Computed values

According to HSE06-D3(BJ)//r²SCAN+rVV10, the etch step (*Si)3SiF + HF(g) + NH3(g) → (*Si)2SiF2 + *SiH + NH3(g) (HF breaking the Si-Si back bond, with NH3 as the proton's relay) on Si(111) with one H on each top Si atom (1.15 nm² supercell) (remark: r2SCAN+rVV10 missed its lab check on barriers; a higher saddle may lie on the way; the saddle covers only a later part of the step; the saddle covers only part of the step) has a reverse barrier from the adsorbed products of 1.45 eV. According to r²SCAN+rVV10, vacant O site near the boundary between non-crystalline SiO<sub>2</sub> and non-crystalline InGaZnO<sub>4</sub> (6.3 Å into the amorphous InGaZnO4 from interface 2, total charge 0, reaction: the O vacancy + H2 → 2 H on its cations) (remark: one path at one site in one model; the products have a lower arrangement; not checked against measurements) has a back-reaction barrier, E<sub>b</sub>,rev of 0.71 eV.